Simulation summary

## an isolated pair of neutral Ca and Bi atoms, lowest electronic state found, relative to the separate atoms
scalar-relativistic Hartree-Fock results
remark: not checked against measurements; lacks spin-orbit coupling, which matters here
interaction energy ΔE_int at 1.8 Å: 13.51 eV
interaction energy ΔE_int at 2 Å: 7.473 eV
interaction energy ΔE_int at 2.2 Å: 4.073 eV
interaction energy ΔE_int at 2.4 Å: 1.941 eV
interaction energy ΔE_int at 2.6 Å: 0.847 eV

## neutral Al atom interacting with a neutral Zr atom in vacuum, lowest electronic state found, relative to the separate atoms
scalar-relativistic CCSD(T) results
remark: not checked against measurements
interaction energy ΔE_int at 0.25 Å: 6000.0 eV
interaction energy ΔE_int at 0.3 Å: 3907.1 eV
interaction energy ΔE_int at 0.35 Å: 2682.5 eV
interaction energy ΔE_int at 0.4 Å: 1927.7 eV
interaction energy ΔE_int at 0.45 Å: 1425.0 eV
interaction energy ΔE_int at 0.5 Å: 1053.8 eV

## neutral P atom interacting with a neutral Tc atom in vacuum, lowest electronic state found, relative to the separate atoms
scalar-relativistic LDA results
remark: not checked against measurements
interaction energy ΔE_int at 1.1 Å: 59.74 eV
interaction energy ΔE_int at 1.2 Å: 35.81 eV
interaction energy ΔE_int at 1.3 Å: 20.94 eV
interaction energy ΔE_int at 1.4 Å: 10.84 eV
interaction energy ΔE_int at 1.5 Å: 4.299 eV
interaction energy ΔE_int at 1.6 Å: 0.111 eV

## neutral C atom interacting with a neutral Pb atom in vacuum, lowest electronic state found, relative to the separate atoms
scalar-relativistic Hartree-Fock results
remark: not checked against measurements
interaction energy ΔE_int at 0.5 Å: 812.6 eV
interaction energy ΔE_int at 0.6 Å: 459.3 eV
interaction energy ΔE_int at 0.7 Å: 267.9 eV

## neutral Al atom interacting with a neutral Ge atom in vacuum, lowest electronic state found, relative to the separate atoms
scalar-relativistic CCSD(T) results
remark: not checked against measurements
interaction energy ΔE_int at 1.1 Å: 44.03 eV
interaction energy ΔE_int at 1.2 Å: 29.98 eV
interaction energy ΔE_int at 1.3 Å: 20.37 eV
interaction energy ΔE_int at 1.4 Å: 13.60 eV
interaction energy ΔE_int at 1.5 Å: 8.699 eV
interaction energy ΔE_int at 1.6 Å: 5.224 eV

## neutral Li atom interacting with a neutral Mn atom in vacuum, lowest electronic state found, relative to the separate atoms
scalar-relativistic MP2 results
remark: not checked against measurements
interaction energy ΔE_int at 0.07 Å: 9426.7 eV
interaction energy ΔE_int at 0.1 Å: 5560.4 eV
interaction energy ΔE_int at 0.125 Å: 3912.3 eV
interaction energy ΔE_int at 0.15 Å: 2892.3 eV
interaction energy ΔE_int at 0.2 Å: 1714.6 eV
interaction energy ΔE_int at 0.25 Å: 1076.5 eV

## neutral Ge atom interacting with a neutral In atom in vacuum, lowest electronic state found, relative to the separate atoms
scalar-relativistic r2SCAN results
remark: not checked against measurements
interaction energy ΔE_int at 0.8 Å: 458.2 eV
interaction energy ΔE_int at 0.9 Å: 284.5 eV
interaction energy ΔE_int at 1 Å: 175.3 eV
interaction energy ΔE_int at 1.1 Å: 108.8 eV
interaction energy ΔE_int at 1.2 Å: 68.40 eV
interaction energy ΔE_int at 1.3 Å: 43.56 eV

## neutral Ar atom interacting with a neutral Os atom in vacuum, lowest electronic state found, relative to the separate atoms
scalar-relativistic PBE0 results
remark: not checked against measurements
interaction energy ΔE_int at 0.3 Å: 7903.6 eV
interaction energy ΔE_int at 0.35 Å: 5290.9 eV
interaction energy ΔE_int at 0.4 Å: 3653.3 eV
interaction energy ΔE_int at 0.45 Å: 2570.9 eV
interaction energy ΔE_int at 0.5 Å: 1849.9 eV
interaction energy ΔE_int at 0.6 Å: 1025.6 eV